Simulation summary

cubic ZrSc$_7$N$_8$ (space group Fm-3m) / r2SCAN meta-GGA / magnetic moment 0.00 μ_B/atom
orthorhombic HgBaSe$_2$(131) slab (space group Cmc2$_1$) / r2SCAN+rVV10 / surface energy σ 0.49 J/m2
orthorhombic MoLa$_3$O$_7$ (space group P2$_1$2$_1$2$_1$) / r2SCAN+U / density ρ 6.31 g/cm³ / E$_{compound}$ − E$_{competing}$ phases -5 meV/atom
triclinic Li$_2$SbAsO$_4$F$_4$ (space group P-1) / r2SCAN+rVV10 / formation energy -2.24 eV atom⁻¹
monoclinic Al$_3$BeLiSi$_{33}$C$_{36}$ (space group Cm) / r2SCAN meta-GGA / density ρ 3.18 g/cm³ / E$_{compound}$ − E$_{competing}$ phases 48 meV/atom / cohesive energy of the solid 6.25 eV atom⁻¹
monoclinic Al$_2$CuLiS$_4$ (space group P2$_1$) / HSE06 hybrid DFT / calculated min. direct gap 3.82 eV
cubic ReTeS (space group F-43m) / r2SCAN meta-GGA / magnetic moment 0.00 μ_B/atom
tetragonal TiCl$_3$F (space group I4$_1$/a) / r2SCAN meta-GGA / density ρ 2.30 g/cm³ / E$_{compound}$ − E$_{competing}$ phases 40 meV/atom / cohesive energy of the solid 4.14 eV atom⁻¹
cubic GaSc$_3$O$_6$ (space group Ia-3) / HSE06 hybrid DFT / average volume per atom 11.4 Å^3/atom
tetragonal PtPd$_4$Hf$_9$ (space group P4/mmm) / r2SCAN meta-GGA / average volume per atom 19.2 Å^3/atom
monoclinic ZnCu$_{16}$NiGe$_6$(10-1) slab (space group Pm), spin-restricted / r2SCAN meta-GGA / surface energy σ 1.12 J/m2
tetragonal AlIn$_7$As$_8$ (space group P-42m) / r2SCAN+rVV10 / density ρ 5.42 g/cm³ / E$_{compound}$ − E$_{competing}$ phases 4 meV/atom / cohesive energy of the solid 3.31 eV atom⁻¹
tetragonal ZrSr$_3$O$_5$(210) slab (space group P4/mbm) / r2SCAN+rVV10 / surface energy σ 1.13 J/m2
tetragonal Cd$_2$MgCaTe$_4$ (space group I-4) / r2SCAN meta-GGA / formation energy -0.94 eV atom⁻¹
Hf5Ti4N10 (space group P2/m) / r2SCAN meta-GGA / magnetic moment 0.00 μ_B/atom
Cs2AgInCl6 double perovskite (space group Fm-3m) / DD-r2SCANH with spin-orbit coupling / E$_g$^dir − E$_g$ (DD-r2SCANH) 0.00 eV
tetragonal LiBrF$_4$ (space group I-4) / HSE06 hybrid DFT / calculated min. direct gap 5.32 eV / bandgap calculated with spin–orbit coupling (SOC) 5.19 eV
tetragonal Sc$_{16}$CsN$_{16}$ (space group P-42m) / r2SCAN meta-GGA / magnetic moment 0.00 μ_B/atom
Pt2AgCd (space group R-3m) / r2SCAN+rVV10 / formation energy -0.15 eV atom⁻¹
triclinic OsRu$_2$MgGeSi$_3$ (space group P-1) / r2SCAN meta-GGA / modulus of rigidity (G) 113 GPa / elastic modulus 282 GPa
tetragonal MnLa$_2$O$_4$(100) slab (space group P4$_2$/ncm), a different cut / r2SCAN+U (remark: may be polar) / surface energy σ 1.44 J/m2
rhombohedral Zn$_3$RuMg$_2$ (space group R-3m) / r2SCAN meta-GGA / magnetic moment 0.00 μ_B/atom
triclinic TcCu$_8$Tl$_{23}$Br$_{48}$ (space group P-1) / r2SCAN+U+rVV10 / bulk modulus B$_0$ 30 GPa
cubic YAgCs$_2$Cl$_6$ (space group Fm-3m) / an optimally tuned hybrid (PBE-based, with a spin-orbit correction) / calculated E$_g$^dir − E$_g$ (optimally tuned hybrid) 0.33 eV
Cu3VTe3Se (space group R3m) / HSE06 hybrid DFT / calculated band gap 1.10 eV
K3Ta4N8 (space group P-4) / r2SCAN meta-GGA / formation energy -0.96 eV atom⁻¹
Rh2RuS4 (space group C2/m) / r2SCAN+rVV10 / magnetic moment 0.00 μ_B/atom
triclinic Ti$_3$HfGeSi$_7$(001) slab (space group P-1) / r2SCAN meta-GGA (remark: on (001), next to Hf, Si and Ti) / adsorption energy ΔE$_{ads}$ of N$_2$ dissociated into neighboring fragments, calculated with r2SCAN -1.43 eV
tetragonal PtPb$_{31}$Se$_{32}$ (space group P4/mmm) / HSEsol / magnetic moment 0.00 μ_B/atom
orthorhombic Zn$_2$Hf$_2$GeSi(120) slab (space group Pmn2$_1$) / r2SCAN meta-GGA / surface energy σ 1.31 J/m2
monoclinic HfMgAc$_2$S$_6$ (space group P2$_1$/c) / a fit to the RPA's screening (on r2SCAN's bands) / inverse screening length μ 1.30 Å⁻¹
MnFe3As4 (space group Pm) / r2SCAN meta-GGA / highest magnetic moment on any atom 3.20 μ_B / magnetic polarization J 0.10 T / magnitude of the spin polarization at the Fermi level 75 % / min(E$_{non}$-FM) − E$_{FM}$ -74 meV per magnetic atom